{"compound": "InAl5As6", "space_group": "C2", "system": "neutral As interstitial, 48-atom cell", "method": "PBEsol+D3(BJ)", "remark": "doubtful: the moment doesn't fit the electron count, so bands are partly filled on this k-mesh", "net spin moment of the cell [μB]": 0.687, "largest spin moment on one atom [μB]": 0.101}
{"compound": "Ba2Sr4TiO8", "space_group": "I4/mmm, tetragonal", "method": "hybrid DFT (HSE06)", "energy of formation [eV per atom]": -2.84}
{"compound": "AgIn5Te8", "space_group": "P-42m", "system": "Sb substituting for Te (next to 1 Ag and 2 In), 1 in 16", "method": "PET-MAD-S 1.6+D3(BJ) (machine-learned potential)", "substitution energy [eV]": 1.20}
{"compound": "CoOsF6", "space_group": "R-3", "method": "r2SCANh", "remark": "doubtful", "calculated widest gap near the Fermi level [eV]": 1.196}